r2SCAN gives Y2PdGa2 (C2/m) a hyperbolic window width of 0.00 eV and an average interband contribution to Im(ε) in the 800–2500 nm range of 38.